With DFT-r2SCAN, we obtain for CuErS₂ (space group Pnma) an Er-projected mean phonon frequency of 104 cm-1, a Cu-projected mean phonon frequency of 103 cm-1 and a S-projected mean phonon frequency of 251 cm-1.

With DFT-r2SCAN, we obtain for 2H-AgInO2 (space group P63/mmc) an Ag-projected mean phonon frequency of 105 cm-1, an In-projected mean phonon frequency of 174 cm-1 and an O-projected mean phonon frequency of 435 cm-1.

With DFT-r2SCAN, we obtain for VSe (space group P63/mmc) a V-projected mean phonon frequency of 190 cm-1 and a Se-projected mean phonon frequency of 165 cm-1.

With DFT-r2SCAN, we obtain for orthorhombic perovskite RhSmO₃ a Sm-projected mean phonon frequency of 138 cm-1, a Rh-projected mean phonon frequency of 240 cm-1 and an O-projected mean phonon frequency of 438 cm-1.

With DFT-r2SCAN, we obtain for TaMn2B4 (space group Immm) a Ta-projected mean phonon frequency of 182 cm-1, a Mn-projected mean phonon frequency of 257 cm-1 and a B-projected mean phonon frequency of 615 cm-1.

With r2SCAN+rVV10, we obtain for Cu2CdGeTeSe3 (space group Cm) a DOS-weighted average phonon frequency ω_av of 139 cm-1, a Debye temperature from the mean phonon frequency of 266 K, a widest gap in the phonon density of states of 36 cm-1, a zero-point vibrational energy (ZPVE) of 25.8 meV atom⁻¹ and a specific heat at constant volume at 298 K of 0.282 J/(g K).

With r2SCAN+U, we obtain for orthorhombic perovskite FeSmO₃ a Sm-projected mean phonon frequency of 134 cm-1, a Fe-projected mean phonon frequency of 259 cm-1 and an O-projected mean phonon frequency of 408 cm-1.

With DFT-r2SCAN, we obtain for spinel Cu₂GeO₄ a Cu-projected mean phonon frequency of 214 cm-1, a Ge-projected mean phonon frequency of 288 cm-1 and an O-projected mean phonon frequency of 464 cm-1.

Calculations on CaMg3O4 (space group Cmmm) with DFT-r2SCAN yield a Ca-projected mean phonon frequency of 298 cm-1, a Mg-projected mean phonon frequency of 310 cm-1 and an O-projected mean phonon frequency of 410 cm-1.

Calculations on ScPoBr (space group Pmmn) with r2SCAN+rVV10 yield a Sc-projected mean phonon frequency of 180 cm-1, a Po-projected mean phonon frequency of 77 cm-1 and a Br-projected mean phonon frequency of 100 cm-1.

With r2SCAN+rVV10, we obtain for half-Heusler AgMgSb a Mg-projected mean phonon frequency of 180 cm-1, an Ag-projected mean phonon frequency of 103 cm-1 and a Sb-projected mean phonon frequency of 110 cm-1.

Calculations on Ga₃Ni₂₀B₆ (space group Fm3̄m) with DFT-r2SCAN yield a Ni-projected mean phonon frequency of 218 cm-1, a Ga-projected mean phonon frequency of 160 cm-1 and a B-projected mean phonon frequency of 516 cm-1.

Calculations on Al₂SrS₄ (space group Cccm) with DFT-r2SCAN yield a Sr-projected mean phonon frequency of 99 cm-1, an Al-projected mean phonon frequency of 335 cm-1 and a S-projected mean phonon frequency of 248 cm-1.

Calculations on La2Co2O5 (space group Pnma) with r2SCAN+U yield a La-projected mean phonon frequency of 123 cm-1, a Co-projected mean phonon frequency of 212 cm-1 and an O-projected mean phonon frequency of 359 cm-1.

With r2SCAN+U, we obtain for K2NiO2 (space group I4/mmm) a K-projected mean phonon frequency of 132 cm-1, a Ni-projected mean phonon frequency of 203 cm-1 and an O-projected mean phonon frequency of 353 cm-1.

Calculations on double perovskite TaScSr₂O₆ (space group P2₁/c) with DFT-r2SCAN yield a Sr-projected mean phonon frequency of 128 cm-1, a Sc-projected mean phonon frequency of 301 cm-1, a Ta-projected mean phonon frequency of 183 cm-1 and an O-projected mean phonon frequency of 401 cm-1.

Calculations on V₃O₅F (space group Pmn2₁) with r2SCAN+U yield a V-projected mean phonon frequency of 300 cm-1, an O-projected mean phonon frequency of 438 cm-1 and a F-projected mean phonon frequency of 307 cm-1.

With r2SCAN+rVV10, we obtain for BiCO₃ (space group R3̄m) a Bi-projected mean phonon frequency of 85 cm-1, a C-projected mean phonon frequency of 1002 cm-1 and an O-projected mean phonon frequency of 485 cm-1.

With DFT-r2SCAN, we obtain for Zr₃N₂ (space group Immm) a Zr-projected mean phonon frequency of 189 cm-1 and a N-projected mean phonon frequency of 476 cm-1.

With DFT-r2SCAN, we obtain for In₂ScBiO₆ (space group R3) a Bi-projected mean phonon frequency of 105 cm-1, a Sc-projected mean phonon frequency of 267 cm-1, an In-projected mean phonon frequency of 169 cm-1 and an O-projected mean phonon frequency of 384 cm-1.

Calculations on YAgSeS (space group P21) with DFT-r2SCAN yield an Ag-projected mean phonon frequency of 73 cm-1, an Y-projected mean phonon frequency of 133 cm-1, a Se-projected mean phonon frequency of 141 cm-1 and a S-projected mean phonon frequency of 221 cm-1.

With r2SCAN+rVV10, we obtain for TeSe₂ (space group P2₁) a Te-projected mean phonon frequency of 94 cm-1 and a Se-projected mean phonon frequency of 126 cm-1.

With DFT-r2SCAN, we obtain for Mo3Co3C (space group Fd-3m) a Mo-projected mean phonon frequency of 160 cm-1, a Co-projected mean phonon frequency of 207 cm-1 and a C-projected mean phonon frequency of 588 cm-1.

Calculations on pyrite-type SnO₂ with DFT-r2SCAN yield a Sn-projected mean phonon frequency of 203 cm-1 and an O-projected mean phonon frequency of 472 cm-1.